Calculated properties

r2SCAN-D4//ωB97X-D3(BJ) run on gaseous AlMeBr2, name: dibromo(methyl)aluminium finished: AIE = 9.83 eV